* NbSiTc2 (space group P4_2/n): PBEsol magnetic moment 0.00 Bohr magnetons per atom